{"compound": "B1 CdS", "method": "r2SCAN+rVV10", "magnetization M [μB/atom]": 0.00}
{"compound": "RhCo3Si2", "space_group": "P21/m", "method": "r²SCAN", "magnetization M [μB/atom]": 0.48}